First-principles data

CHGNet 0.3.0 (machine-learned potential) run on Ga5As2Sb3 (space group R3m), +0.75% biaxial strain in the (0001) plane finished: strain energy = 0.428 meV per atom, average in-plane stress (tensile positive) = 0.341 GPa
GGA-PBEsol run on Sn2ZnHgSb4 (space group Aem2) finished: calculated E_gap = 0.00 eV
GGA-PBEsol run on Co6FeMn5 (space group Cmmm) finished: E_form = 0.01 eV/atom
rev-vdW-DF2 run on Zr2NbSe3Te3 (space group P3m1) finished: average DOS within approximately ±0.2 eV of the Fermi level = 0.511 states/eV per atom
HSE run on Ag3Pd3CaSr2Ba3 (space group C2), -2% biaxial strain in the (100) plane finished: average DOS within approximately ±0.4 eV of the Fermi level = 0.433 states/eV per atom, strain energy = 4.804 meV per atom, average in-plane stress (tensile positive) = -1.261 GPa
PET-MAD-S 1.6 (machine-learned potential) run on GeSc2S4 (space group C2/m) (remark: without LO-TO splitting) finished: ω_max(Γ) = 324 cm^-1
HSE06+D3 run on In4S4TeSe (space group Cm) finished: calculated E_gap = 0.60 eV
r²SCAN run on Nb2VAu2 (space group I4/mmm) finished: lattice parameter along the a axis = 3.309 Å, c = 15.33 Å, density ρ = 12.48 g/cc, mean NN distance = 2.779 Å
HSE run on chalcopyrite cadmium tin phosphide (space group I-42d), +3.6% shear strain between [110] and [001] finished: effective mass of electrons = 0.08 m_0; vs experiment: unstrained CdSnP2 (I-42d): electron mass 0.035 m_e (density-of-states)
MGGAC run on Pt2SnSSe5 (space group Cm) finished: calculated Eg (direct) = 1.371 eV
v2-sregTM run on Ba3SrIr2O9 (space group P-3m1) finished: average DOS within approximately ±0.4 eV of the Fermi level = 0.352 states/eV per atom, spin polarisation near the Fermi level = -46.41 %, maximum site-projected spin moment = 1.141 μB
HSE run on C4H7BrINTe2 (space group Cc), +2% uniaxial strain along [001] finished: lattice parameter along the a axis = 18.82 Å, cell length b = 6.528 Å, c = 13.61 Å, density ρ = 2.930 g/cc, mean NN distance = 1.471 Å, min. H–1NN distance = 1.085 Å
LDA run on L11 PtCu (space group R-3m), -1.5% uniaxial strain along [11-20], other dimensions held finished: average DOS within approximately ±0.2 eV of the Fermi level = 0.399 states/eV per atom, avg. Fermi velocity vF = 7.802 10⁵ m/s, strain energy = 4.287 meV per atom, uniaxial tensile stress (negative in compression) = -6.820 GPa
HSEsol run on Cd2SO4 (space group P2/c) finished: calculated Eg (direct) = 3.454 eV
HSE run on D03 GaMn3 (remark: doubtful) finished: V/N = 16.0 A^3/atom
HSEsol run on GaB2As3 (space group P63mc) finished: calculated E_gap = 0.52 eV
TM run on CoCu (space group Pmma) finished: E_form = 0.15 eV/atom
PBEsol+DMFT run on Fe5PtPd3Ni (space group P4mm), -1.5% biaxial strain in the (100) plane finished: maximum dynamically screened moment of a d shell in the paramagnetic state = 2.654 μB, instantaneous d-shell moment (maximum over sites) = 2.838 μB
LDA run on MgHg4Se4Te (space group Imm2) (remark: doubtful: it includes the strain energy of another functional's geometry) finished: E_form = -0.32 eV/atom
r2SCAN+D4 run on C20H16Br4InS8Se8 (space group P-1), at 1 GPa finished: V/N = 15.1 A^3/atom
PBEsol+SOC run on Ni5Pu (space group P6/mmm), +1% biaxial strain in the (0001) plane (remark: doubtful) finished: net magnetization = 0.18 μB per atom
HSEsol run on Sn2Zr3HfAs2 (space group P3m1) finished: calculated E_gap = 0.00 eV
GGA-PBEsol run on Cu3PtCo3 (space group Imm2) finished: density ρ = 11.53 g/cc, mean NN distance = 2.450 Å, lattice parameter along the a axis = 2.589 Å, cell length b = 3.505 Å, c = 17.86 Å, Pt-site bond length averaged over the 12 nearest neighbours = 2.601 Å
r2SCAN+D3(BJ) run on CaYAg2Sn2 (space group P-3m1) finished: E_form = -0.60 eV/atom
DD-r2SCANH run on HfTiNi2Si2 (space group R3m), -1% biaxial strain in the (0001) plane finished: calculated Eg (direct) = 1.439 eV
MACE-MPA-0 (machine-learned potential) run on Au6PtIn (space group I4/mmm) finished: E_form = -0.09 eV/atom
BLYP run on TiTlAg3S4 (space group P-43m) finished: elastic stiffness constant C44 = 5.59 GPa, ν_VRH = 0.365, longitudinal acoustic velocity (polycrystalline average) = 2.913 km s⁻¹, transverse elastic wave velocity in the polycrystal = 1.345 km s⁻¹, θD from elastic constants = 146.2 K
HSE run on barium selenide (space group Pm-3m) finished: calculated Eg (direct) = 2.309 eV, harmonic mean of the directional hole effective masses = 0.374 m_0; vs experiment: BaSe (NaCl type, Fm-3m): smallest direct gap 3.66 eV (single crystal, 2 K, direct gap at X point)
r²SCAN run on Ga4Ni5Mn (space group P4/mmm) finished: V/N = 12.0 A^3/atom
GGA-PBEsol run on Bi2RuO6 (space group C2/m), +0.8% biaxial strain in the (100) plane finished: average DOS within approximately ±0.4 eV of the Fermi level = 0.345 states/eV per atom, strain energy = 1.118 meV per atom, average in-plane stress (tensile positive) = 1.939 GPa
SevenNet-l3i5 (machine-learned potential) run on NiPdPtFe (space group I-4m2) finished: V/N = 13.4 A^3/atom
HSE run on AlScAg2S2Te2 (space group C2) finished: calculated Eg (direct) = 2.319 eV